Calculated properties

DFT (r2SCAN) predicts that a magnesium substitutional on indium adjacent to a nitrogen substitutional on phosphorus (Mg_{In}–N_{P}) in ZB indium phosphide (charge -1, atom: In with 1 N at 2.23 Å and 3 P at 2.59 to 2.60 Å, 2.2 Å from the defect) has a QTAIM atomic charge of In in the ground state of 0.96 e and a shift in the QTAIM atomic charge of In from its value in the defect-free crystal of 0.14 e.

DFT (r2SCAN) predicts that C on O's site next to Ti on In's site in bixbyite In2O3 [Ia-3] (charge +1, on the In site with 6 O at 2.13 to 2.23 Å) has a Bader charge on a single In atom at 3.0 Å from the defect centre, the higher of 2 distinct values there of 1.89 e, a Q_O (Bader, single atom at r = 3.7 Å from the defect centre) of -1.28 e, a Q_In (Bader, single atom at r = 3.7 Å from the defect centre) of 1.94 e, a Q_In (Bader, single atom at r = 3.8 Å from the defect centre) of 1.93 e, a mean QTAIM charge q(O) of 2 atoms 3.8 Å from the centre of the defect of -1.28 e and a Q_In (Bader, single atom at r = 3.9 Å from the defect centre) of 1.89 e.